Calculated properties

(100)-oriented PbPdSr surface (space group Pnma, No. 62) by r2SCAN => γ_surf 0.8 J/m^2
(11-3)-oriented MnNaCl4 surface (space group C2/c, No. 15) by r2SCAN+rVV10 => γ_surf 0.2 J/m^2
(10-2)-oriented BiHgNa3 surface (space group P21/m, No. 11) by r2SCAN+rVV10 => γ_surf 0.4 J/m^2
(12-30)-oriented hexagonal SmO3H3 surface by r2SCAN+rVV10 => γ_surf 0.6 J/m^2
(111)-oriented Ra2Ge surface (space group Fm-3m, No. 225) by r2SCAN => γ_surf 0.3 J/m^2
(11-20)-oriented RhErSr3O6 surface (space group R-3c, No. 167) by r2SCAN+rVV10 => γ_surf 1.2 J/m^2
(11-3)-oriented niobia surface (space group C2, No. 5) by r2SCAN => γ_surf 0.3 J/m^2
YGa2 (space group P6/mmm), (11-20) surface by r2SCAN => γ_surf 1.4 J/m^2
(30-31)-oriented Zn2Ir3Ac surface (space group P6/mmm, No. 191) by r2SCAN => γ_surf 1.7 J/m^2
(11-20)-oriented NbCrBa2O6 surface (space group P63/mmc, No. 194) by r2SCAN+U => γ_surf 1.2 J/m^2
(131)-oriented InMgDy3 surface (space group Cmcm, No. 63) by r2SCAN => γ_surf 1.1 J/m^2
Sc5SiSe5 (space group C2/m), (010) surface by r2SCAN => γ_surf 0.5 J/m^2
(100)-oriented antiperovskite BiCa3N surface by r2SCAN (remark: may be polar) => γ_surf 1.0 J/m^2
(101)-oriented Zn2Ag4Sc3 surface (space group Cccm, No. 66) by r2SCAN+rVV10 => γ_surf 1.4 J/m^2
(103)-oriented AlNi4Y2Si3 surface (space group P-4m2, No. 115), spin-paired calculation by PBEsol => γ_surf 1.8 J/m^2
(100)-oriented Zn4Ag8Nd surface (space group I4/mmm, No. 139) by r2SCAN => γ_surf 1.0 J/m^2
(40-3)-oriented Mo8W2Nb surface (space group C2/m, No. 12) by r2SCAN => γ_surf 3.1 J/m^2
(110)-oriented HgAg2GeSe2S2 surface (space group C2, No. 5) by r2SCAN => γ_surf 0.3 J/m^2
(31-1)-oriented Sn2Zn2AsP3 surface (space group C2, No. 5) by r2SCAN (remark: may be polar) => γ_surf 0.9 J/m^2
(100)-oriented GaGd3O surface (space group Pm-3m, No. 221) by r2SCAN => γ_surf 1.0 J/m^2
(112)-oriented HfSc4N5 surface (space group I4/mmm, No. 139) by r2SCAN => γ_surf 1.8 J/m^2
(110)-oriented Sc4O surface (space group Cmce, No. 64) by PBEsol => γ_surf 1.3 J/m^2
(33-1)-oriented GaBeCuSe3 surface (space group Cc, No. 9) by r2SCAN => γ_surf 0.5 J/m^2
Rh2HfSi (space group Fm-3m), (331) surface by r2SCAN (remark: perhaps lowered by a distortion) => γ_surf 1.4 J/m^2
MgBe2N2 (space group I4/mcm), (001) surface by r2SCAN+rVV10 (remark: perhaps lowered by a distortion) => γ_surf 2.0 J/m^2
TiVTc2 (space group Fm-3m), (311) surface by r2SCAN => γ_surf 3.2 J/m^2
Nb2NiSi2 (space group P4/mbm), (310) surface, no spin by r2SCAN => γ_surf 2.1 J/m^2
Ag2HgSnSe4 (space group Pmn21), (110) surface by r2SCAN+rVV10 => γ_surf 0.3 J/m^2
(101)-oriented GaBe2AgSe4 surface (space group I-42m, No. 121) by r2SCAN => γ_surf 0.5 J/m^2
(100)-oriented TiYO3F surface (space group C2/m, No. 12) by r2SCAN => γ_surf 0.7 J/m^2
GaAl2Te3 (space group C2/m), (20-1) surface by r2SCAN+D4 => γ_surf 0.1 J/m^2
FeTiSbO6 (space group P42nm), (100) surface by r2SCAN+U+rVV10 => γ_surf 1.4 J/m^2